Be2Cd2Se3S in Cm, in the Be2Zn2Se3S lattice by PBEsol => lowest optical phonon at the zone centre (negative if imaginary) 22.70 cm⁻¹, mean electronic relative permittivity 6.925, long-wavelength refractive index (mean over directions) 2.631
NbPd4 in I4/m by r2SCAN => lowest optical phonon at the zone centre (negative if imaginary) 130.2 cm⁻¹